Calculated properties

Compound  Symmetry  Theory  Result  experimental value
RbCoF3  Pm-3m  r2SCAN+rVV10  cohesive energy per atom 4.34 eV/atom  -
D022 TiAl3  I4/mmm  PBE  formation enthalpy -0.40 eV/atom  formation enthalpy = -142.3 kJ/mol (γ)